compound; symmetry; system; functional; result
monoclinic Rb2AuCuSe2; #12; in the Cs2AuCuSe2 lattice; DFT-PBEsol; "lowest optical phonon at the zone centre (negative if imaginary) 23.09 cm⁻¹; mean electronic relative permittivity 4.719; long-wavelength refractive index (mean over directions) 2.172"
tetragonal ordered AgGa0.5Al0.5Se2; #121; -; rMS-RPBEl; hole mass (harmonic mean over directions) 0.236 m_e
tetragonal ordered Sr0.5Ca0.5O; #123; external pressure of 2 GPa; rigid-ion Morse (force field); volume 15.0 Å³/atom
rhombohedral La4Cd3Ga; #166; -; DFT-HSE06; lowest optical phonon at the zone centre (negative if imaginary) 50.08 cm⁻¹
In2S2Se; I41md; -; DFT-r2SCAN; formation energy -0.71 eV/atom
Cd3ZnTe4; Amm2; +3% uniaxial strain along [100], other dimensions held; DFT-HSE06; calculated band gap 1.42 eV
Ti3WCN3; P4/mmm; -; DFT-PBEsol; "density of states within about 0.2 eV of the Fermi level 0.428 states/eV per atom; shear modulus (Hill average) 198.4 GPa; Young's modulus (Hill average) 494.1 GPa; elastic constant C11 664.6 GPa; elastic constant C12 176.0 GPa; elastic constant C13 127.0 GPa"
triclinic RbScZnBrCl5; #1; -; DFT-HSE06; "highest zone-centre vibration of the computed cell 317.2 cm⁻¹; energy of mixing from RbScZnBr6 and RbScZnCl6 in the P312 structure 0.060 meV/atom"